RhPdCuGa (F-43m) | r²SCAN | absorption of a small sphere in water (400 to 700 nm) 18 μm²/μm³ | absorption of a small sphere in water (700 to 1350 nm) 5.6 μm²/μm³
Fe8SiO12 (P2_1/m) | HSE06 | sizes of the largest moments within atomic spheres (Fe) 3.94 μB | sizes of the largest moments within atomic spheres (O) 0.12 μB